Calculated properties

compound; symmetry; system; functional; remark; ⁸⁹Y isotropic hyperfine coupling constant [MHz]; Y-89 axial HFCC b (A∥ = a_iso + 2b) [MHz]
monoclinic ZrO2; P21/c; N on O's site next to Y on Zr's site, charge -1, spin 1/2, on the O site with 4 Zr at a mean 2.21 Å, about C1 symmetry, nucleus: Y with 6 O at 2.15 to 2.34 Å and 1 N at 2.46 Å, part of the defect, 2.46 Å from the atom with the most spin; PBEsol on HSE06 geometries; "this charge is never the stable one; the isotropic part lacks core polarization"; -8.38; -5.24
α-aluminum oxide; No. 167; carbon-yttrium pair (C(Al)–Y(Al)), charge +2, spin 1/2, about C1 symmetry, nucleus: Y with 6 O at 2.02 to 2.38 Å, part of the defect, 4.23 Å from the atom with the most spin; hybrid DFT (HSE06); the isotropic part lacks core polarization; -3.51; -0.84
HZO; No. 7; yttrium-yttrium pair (Y(Zr)–Y(Zr)), polar orthorhombic phase, Hf and Zr in alternate (001) planes, charge -1, spin 1/2, about C1 symmetry, nucleus: Y with 7 O at 2.16 to 2.35 Å, part of the defect, 4.43 Å from the atom with the most spin; hybrid DFT (HSE06); "this charge is never the stable one; the isotropic part lacks core polarization"; -0.44; -0.14
cubic yttria; No. 206; iron incorporated on the yttrium sublattice, charge +1, spin 2, on the Y site with 6 O at a mean 2.28 Å, about Ci symmetry, nucleus: Y with 6 O at 2.23 to 2.33 Å, 4.01 Å from the atom with the most spin, mean of 2 alike; DD-PBE0 on HSE06 geometries; "hardly checked against measurements for such a metal; the isotropic part lacks core polarization"; -0.44; -0.12